DFT results

- Ti2ZnN (R-3m), +1.6% uniaxial strain along [1-100]: PET-MAD-S 1.6 (machine-learned potential) V/N 13.0 Å³/atom